Compound; System; Method; Remark; Mo–N distance of the forming or breaking bond in the activated complex [Å]; Mo–C distance of the forming or breaking bond in the activated complex [Å]
amorphous Si3N4 with 4.3 NH2 and 4.3 NH per nm²; "reaction Mo(CO)6 → Mo(CO)5* + CO at a full inhibitor layer of CF3COOH (bound by CF3COOH + NH2* → C2O2F3* + NH3; 3.4 per nm²), less one molecule per cell,, 1.16 nm² cell"; r²SCAN+rVV10; "one patch of a glass that a learned potential made; the slab has a lower form"; 2.97; 2.93